Computed values

| Formula | System | Functional | Remark | Result |
|---|---|---|---|---|
| interstitially incorporated Zn in amorphous MgSiO₃ | charge 0, mean over cells' lowest sites | r2SCAN | this method missed its lab check; a learned potential made the glass | separation of the zinc atom from its closest neighbor 2.22 Å |
| bare Ta(110) slab | Ga atom (in C2H5Ga; bonded to C, and to 3 Ta of the surface) of reacted GaEt3 (split into C2H5Ga (on Ta), C2H5 (on Ta), C2H4 (on Ta) and H (on Ta)), coverage 0.81 per nm² | RPBE ΔSCF on r2SCAN+rVV10 geometries | not checked against measurements; other products may be lower | ΔBE Ga 2p3/2 + φ (ref. Ga bonded to 3 C in gaseous GaEt3, φ of the adsorbate-free surface) -2.02 eV |
| amorphous In-Ga oxide (In:Ga = 2:1) | O atom (bonded to 2 In and 1 Ga; 3.05 Å from the defect) at an O vacancy holding two H (charge +2; as one H on metal and a hydroxyl; the missing O was bonded to 2 In and 2 Ga; nearest metals Ga at 1.9 Å, In at 2.2 Å, In at 2.3 Å, Ga at 3.3 Å and Ga at 3.5 Å) | r2SCAN | not checked against measurements; a learned potential made the glass; without the cell's charged background, about 0.2 eV higher per unit of positive charge; with the core hole its sign may differ | initial-state ΔBE(O 1s) vs. the O mean in the defect-free film -0.08 eV; O 1s binding energy shift in the initial-state approximation, relative to the same atom without the defect 0.11 eV |
| Cu(hfac)(vtms) adsorbed on Al-terminated θ-CuAl2(001) precovered with 13.7 H per nm² | 1.83 nm² cell, hfac: hexafluoroacetylacetonate, vtms: vinyltrimethylsilane, SiC5H12 | rev-vdW-DF2 | this method missed its lab check on clean surfaces; the surface itself rearranges; the layer rearranges into a higher form than its reference, and a lower one may exist; it may split as it lands; may include a further rebuilding of the surface | chemisorption or physisorption energy (negative if bound) -2.68 eV |
| diamond cubic Si | gold–selenium complex (Au_Si–Se_Si), charge 0, spin 1/2, about Cs symmetry, nucleus: Si with 4 Si at 2.35 to 2.36 Å, 5.82 Å from the atom with the most spin, mean of 2 alike | PBEsol on HSE06 geometries | not a gapped ground state in this method; sensitive to the k-mesh; the isotropic part lacks core polarization | A_iso(²⁹Si) -7.92 MHz; ²⁹Si anisotropic hyperfine parameter b (with A∥ = a + 2b) -1.83 MHz |
| perovskite SrZrO3 with 1 Sc for Zr and 1 F for O in 8 formula units | lowest arrangement found, stress-free, space group P1, pseudocubic axes a ≤ b ≤ c | r2SCAN+rVV10 | not checked against measurements | lattice constant a 4.096 Å; unit-cell dimension b 4.097 Å; lattice constant c 4.098 Å; volume per formula unit 68.77 Å3; mean bridging-anion bond angle between neighbouring octahedra 155.5 degrees; largest departure of a unit-cell angle from 90° 0.4 degrees |
| SiO2 on Si0.5Ge0.5(001) strained to Si | Si dangling bond (backed by two Si and one Ge, a centre of the Pb family) near the interface, 0.9 Å into the Si0.5Ge0.5 from interface 1, total charge -1, reaction: Si-H + H in a bond of the channel → bare Si + H2 | r2SCAN | one path at one site in one model; the bonds that change differ from those named; the same calculation in HSE06 missed its lab check | energy of the initial state relative to the neutral dangling bond alone, H2 in the gas and an electron at the conduction edge of Si0.5Ge0.5 -0.23 eV; energy of the transition state relative to the neutral dangling bond alone, H2 in the gas and an electron at the conduction edge of Si0.5Ge0.5 0.59 eV |
| zircon-type HfSiO₄ | nitrogen–phosphorus complex (N_O–P_Si), charge +1, spin 1/2, about Cs symmetry, nucleus: O with 1 Si at 1.63 Å and 2 Hf at 2.11 to 2.31 Å, 2.8 Å from the atom with the most spin, mean of 2 alike | PBEsol on HSE06 geometries | the sign means little, as η is near 1 | ¹⁷O nuclear quadrupole coupling e²Qq/h -2.46 MHz |
| bixbyite Y₂O₃ | iron on the yttrium site, on the Y site with 6 O neighbours at a mean 2.28 Å, net spin 5 μB at charge 0 and 4 μB at charge -1 | DD-r2SCAN + one-dimensional multiphonon theory with HSE06 coupling | such values missed their lab check badly, and real capture can be far faster | direct non-radiative multiphonon capture cross-section for electrons at 300 K, defect initially in charge state 0 4.3e-19 cm² |
| an extra Nb atom in amorphous Hf41Si11N48 | relaxed from the largest voids, mean over sites | RPBE on r2SCAN geometries | not checked against measurements; a learned potential made the glass | E_sol vs. bulk Nb 0.98 eV |
| subsurface interstitial N under the Al/Rh-terminated RhAl(110) surface | 1.3 N atoms/nm², most stable site up to 2.15 Å deep | rev-vdW-DF2 | - | frozen-host frequency of the lowest-lying of the three vibrational modes of the nitrogen atom 396 cm^-1; wavenumber ν̃ of the second highest of three localised nitrogen vibrations in a static lattice 461 cm^-1; N vib. freq. (fixed host, max. of 3 modes) 663 cm^-1 |
| clean (0001) surface of AlN with aluminum adatoms in a 2×2 pattern | reaction Si2H6(g) → SiH3* + SiH3* (dissociative adsorption; SiH3 goes to the Al adatom and SiH3 to the Al rest atom) at an adatom and the nearest rest atom (bare Al and bare Al), 1.00 nm² cell | HSE06-D3(BJ)//r2SCAN+rVV10 | r2SCAN+rVV10 missed its lab check on barriers; one fragment hasn't reached its own site; the saddle may be that of another motion | barrier height ΔE‡ referenced to the adsorbed reactant state 0.23 eV; transition-state energy relative to the separated reactants -0.98 eV |